DFT results

formula, space group, case, functional, mean distance from V to its 6 nearest neighbours [Å]
O4 V1 W1, P2_1/m, 4/4 superlattice, r2SCAN, 1.968